{"formula": "Ge (Fd-3m) with V on 1.56% of the Ge sites (6.8×10²⁰ cm⁻³)", "case": "periodic array of neutral dopants, at the undoped r2SCAN lattice, no spin-orbit coupling, conduction band edge taken at L", "xc": "DFT-r2SCAN", "remark": "not checked against measurements", "v_doped/v_undoped (band velocity at the Fermi surface, supercell folding corrected)": 0.79, "unfolded spectral weight at the Fermi wave vector k_F [%]": 81, "V character of the band at the Fermi surface [%]": 12, "replaced-atom character of the undoped band at the Fermi surface [%]": 1.6}
{"formula": "ZnSe (F-43m) with P replacing 1.56% of the Se atoms (3.4×10²⁰ cm⁻³)", "case": "periodic array of neutral dopants, at the undoped r2SCAN lattice, no spin-orbit coupling", "xc": "LAK on r²SCAN geometries", "remark": "not checked against measurements", "v_doped/v_undoped (band velocity at the Fermi surface, supercell folding corrected)": 0.85, "unfolded spectral weight at the Fermi wave vector k_F [%]": 71, "P character of the band at the Fermi surface [%]": 10, "replaced-atom character of the undoped band at the Fermi surface [%]": 1.2}
{"formula": "HfS2 (P-3m1) with 5.56% Cl substitution for S (1.7×10²¹ cm⁻³)", "case": "bulk layered crystal, periodic array of neutral dopants, at the undoped r2SCAN+rVV10 lattice, no spin-orbit coupling", "xc": "LAK on r²SCAN+rVV10 geometries", "remark": "not checked against measurements", "v_doped/v_undoped (band velocity at the Fermi surface, supercell folding corrected)": 0.93, "unfolded spectral weight at the Fermi wave vector k_F [%]": 96, "Cl character of the band at the Fermi surface [%]": 0.8, "replaced-atom character of the undoped band at the Fermi surface [%]": 1.4}
{"formula": "Zn2SnO4 (P4122) with Mo on 12.5% of the Zn sites (3.1×10²¹ cm⁻³)", "case": "periodic array of neutral dopants, site beside 6 O, at the undoped r2SCAN lattice, no spin-orbit coupling", "xc": "LAK on r²SCAN geometries", "remark": "not checked against measurements", "v_doped/v_undoped (band velocity at the Fermi surface, supercell folding corrected)": 0.89, "unfolded spectral weight at the Fermi wave vector k_F [%]": 94, "Mo character of the band at the Fermi surface [%]": 3.2, "replaced-atom character of the undoped band at the Fermi surface [%]": 2.0}
{"formula": "Sn-doped AlN (P63mc, 6.25% of Al sites substituted, 3.0×10²¹ cm⁻³)", "case": "periodic array of neutral dopants, at the undoped r2SCAN lattice, no spin-orbit coupling", "xc": "TASK on r²SCAN geometries", "remark": "not checked against measurements; its carriers are neither clearly free nor bound", "v_doped/v_undoped (conduction band velocity, supercell folding corrected, at the filling level for one electron per dopant)": 0.99, "Bloch character of the unfolded conduction band at the filling level for one electron per dopant atom [%]": 61, "Sn character of the conduction band at the Fermi level corresponding to one electron per dopant [%]": 38, "projection of the pristine host conduction band onto the atom the dopant replaces, at the Fermi energy assuming one electron per dopant [%]": 5.7}
{"formula": "R3m InGaZnO4 with Tl substituted for 6.25% of the Zn atoms (7.7×10²⁰ cm⁻³)", "case": "crystal with Ga and Zn in separate layers, periodic array of neutral dopants, at the undoped r2SCAN lattice, no spin-orbit coupling", "xc": "LAK on r²SCAN geometries", "remark": "not checked against measurements; the mass is rough, as the band is strongly mixed", "v_doped/v_undoped (band velocity at the Fermi surface, supercell folding corrected)": 0.88}
{"formula": "SiGe (F-43m) with Zn replacing 1.56% of the Ge atoms (3.7×10²⁰ cm⁻³)", "case": "ordered alloy, periodic array of neutral dopants, at the undoped r2SCAN lattice, no spin-orbit coupling", "xc": "TASK on r²SCAN geometries", "remark": "not checked against measurements; the mass is rough, as the band is strongly mixed", "v_doped/v_undoped (band velocity at the Fermi surface, supercell folding corrected)": 0.88}
{"formula": "β-Ga2O3 (C2/m) with As on 1.67% of the Ga sites (6.3×10²⁰ cm⁻³)", "case": "periodic array of neutral dopants, site beside 6 O, at the undoped r2SCAN lattice, site symmetry m, no spin-orbit coupling", "xc": "DFT-r2SCAN", "remark": "not checked against measurements; another form is close in energy, and other methods may prefer it", "v_doped/v_undoped (conduction band velocity, supercell folding corrected, at the filling level for one electron per dopant)": 0.96, "Bloch character of the unfolded conduction band at the filling level for one electron per dopant atom [%]": 93, "As character of the conduction band at the Fermi level corresponding to one electron per dopant [%]": 1.0, "projection of the pristine host conduction band onto the atom the dopant replaces, at the Fermi energy assuming one electron per dopant [%]": 0.9}
{"formula": "rutile GeO2 (P42/mnm) doped with Si on 4.17% of the Ge sites (1.5×10²¹ cm⁻³)", "case": "periodic array of neutral dopants, at the undoped r2SCAN lattice, no spin-orbit coupling", "xc": "HSE06 on r²SCAN geometries", "remark": "not checked against measurements", "v_doped/v_undoped (conduction band velocity, supercell folding corrected, at the filling level for one electron per dopant)": 0.99, "Bloch character of the unfolded conduction band at the filling level for one electron per dopant atom [%]": 99, "Si character of the conduction band at the Fermi level corresponding to one electron per dopant [%]": 0.7, "projection of the pristine host conduction band onto the atom the dopant replaces, at the Fermi energy assuming one electron per dopant [%]": 2.4}
{"formula": "CdTe (F-43m) with Na replacing 1.56% of the Cd atoms (2.3×10²⁰ cm⁻³)", "case": "periodic array of neutral dopants, at the undoped r2SCAN+rVV10 lattice, no spin-orbit coupling", "xc": "DFT-r2SCAN", "remark": "not checked against measurements", "v_doped/v_undoped (band velocity at the Fermi surface, supercell folding corrected)": 0.94, "unfolded spectral weight at the Fermi wave vector k_F [%]": 93, "Na character of the band at the Fermi surface [%]": 0.1, "replaced-atom character of the undoped band at the Fermi surface [%]": 0.3}
{"formula": "P-4m2 InAlP2 with 6.8×10²⁰ Si atoms/cm³ occupying 6.25% of the Al positions", "case": "ordered alloy, periodic array of neutral dopants, at the undoped r2SCAN lattice, no spin-orbit coupling", "xc": "DFT-r2SCAN", "remark": "not checked against measurements", "v_doped/v_undoped (band velocity at the Fermi surface, supercell folding corrected)": 0.90, "unfolded spectral weight at the Fermi wave vector k_F [%]": 83, "Si character of the band at the Fermi surface [%]": 6.6, "replaced-atom character of the undoped band at the Fermi surface [%]": 1.2}
{"formula": "Ge-doped InAlP2 (P-4m2, 1.4×10²¹ cm⁻³, 12.5% of Al sites substituted)", "case": "ordered alloy, periodic array of neutral dopants, at the undoped r2SCAN lattice, no spin-orbit coupling", "xc": "LAK on r²SCAN geometries", "remark": "not checked against measurements", "v_doped/v_undoped (conduction band velocity, supercell folding corrected, at the filling level for one electron per dopant)": 0.96, "Bloch character of the unfolded conduction band at the filling level for one electron per dopant atom [%]": 90, "Ge character of the conduction band at the Fermi level corresponding to one electron per dopant [%]": 10, "projection of the pristine host conduction band onto the atom the dopant replaces, at the Fermi energy assuming one electron per dopant [%]": 2.8}
{"formula": "O-doped 2H-MoS2 (P63/mmc) with 2.08% of S sites substituted (7.7×10²⁰ cm⁻³)", "case": "bulk layered crystal, periodic array of neutral dopants, at the undoped r2SCAN+rVV10 lattice, no spin-orbit coupling", "xc": "HSE06 on r²SCAN+rVV10 geometries", "remark": "not checked against measurements", "v_doped/v_undoped (conduction band velocity, supercell folding corrected, at the filling level for one electron per dopant)": 0.95, "Bloch character of the unfolded conduction band at the filling level for one electron per dopant atom [%]": 92, "O character of the conduction band at the Fermi level corresponding to one electron per dopant [%]": 0.8, "projection of the pristine host conduction band onto the atom the dopant replaces, at the Fermi energy assuming one electron per dopant [%]": 0.6}
{"formula": "P-4m2 Si3Ge with 3.8×10²⁰ Pb atoms/cm³ occupying 3.12% of the Ge positions", "case": "ordered alloy, periodic array of neutral dopants, at the undoped r2SCAN lattice, no spin-orbit coupling", "xc": "DFT-r2SCAN", "remark": "not checked against measurements", "v_doped/v_undoped (conduction band velocity, supercell folding corrected, at the filling level for one electron per dopant)": 1.01, "Bloch character of the unfolded conduction band at the filling level for one electron per dopant atom [%]": 99, "Pb character of the conduction band at the Fermi level corresponding to one electron per dopant [%]": 1.9, "projection of the pristine host conduction band onto the atom the dopant replaces, at the Fermi energy assuming one electron per dopant [%]": 1.3}
{"formula": "P-4m2 Si3Ge with 1.9×10²⁰ C atoms/cm³ occupying 1.56% of the Ge positions", "case": "ordered alloy, periodic array of neutral dopants, at the undoped r2SCAN lattice, no spin-orbit coupling", "xc": "TASK on r²SCAN geometries", "remark": "not checked against measurements", "v_doped/v_undoped (conduction band velocity, supercell folding corrected, at the filling level for one electron per dopant)": 0.99, "Bloch character of the unfolded conduction band at the filling level for one electron per dopant atom [%]": 97, "C character of the conduction band at the Fermi level corresponding to one electron per dopant [%]": 0.6, "projection of the pristine host conduction band onto the atom the dopant replaces, at the Fermi energy assuming one electron per dopant [%]": 0.6}
{"formula": "GaSb (F-43m) with Sc replacing 3.12% of the Ga atoms (5.5×10²⁰ cm⁻³)", "case": "periodic array of neutral dopants, at the undoped r2SCAN+rVV10 lattice, no spin-orbit coupling", "xc": "TASK on r²SCAN geometries", "remark": "not checked against measurements", "v_doped/v_undoped (conduction band velocity, supercell folding corrected, at the filling level for one electron per dopant)": 0.88, "Bloch character of the unfolded conduction band at the filling level for one electron per dopant atom [%]": 80, "Sc character of the conduction band at the Fermi level corresponding to one electron per dopant [%]": 7.3, "projection of the pristine host conduction band onto the atom the dopant replaces, at the Fermi energy assuming one electron per dopant [%]": 1.5}